Within r2SCAN+rVV10, the reaction O-Ru(EtCp)* + O3 → O-Ru(EtCpO3)* (oxidant's insertion; following O-H* + Ru(EtCp)(dmpd) → O-Ru(EtCp)* + Hdmpd; the grafted Ru is bonded to one O and one OH of the surface; dmpd = 2,4-dimethylpentadienyl) on α-cristobalite SiO2(101) with 4.9 single silanols per nm² (1.63 nm² cell) (remark: its electronic state is in doubt; the surface has already gained unpaired spins) is found to have a ZPE(TS) − ZPE(adsorbed state) of -0.03 eV and a ZPE correction to the adsorption energy of the unreacted adsorbed state of 0.06 eV.